Simulation summary

Formula; Symmetry; Functional; Remark; me* [mₑ]
Al5NP4; R3m; AM05; -; 0.22
lithium indium oxide Li5InO4; P2/m; DFT-LDA; -; 0.52
AgAu2BrSe3Te; Cm; TASK; doubtful; 0.47
aluminum gallium selenide AlGaSe3; Cc; HSE; -; 0.26
Br6GeK2Sn; R3; DFT-LDA; -; 0.26
B4As3P; P-43m; AM05; -; 0.31
GeLi2S4Si; Fmm2; SOGGA; -; 0.35
ordered SnS0.5Se1.5; Pmn2_1; GGA-PBEsol; doubtful; 0.30
YAl3O6; R-3; r2SCAN+D3(BJ)-ATM; -; 0.47
yttrium scandium sulfide YScS3; C2/m; HSE06+D3(BJ); doubtful; 0.57
scandium aluminum nitride Sc6AlN7; I4/mmm; r²SCAN; -; 0.24
gold zinc aluminum telluride AuZn2AlTe4; I-42m; optPBE-vdW; -; 0.05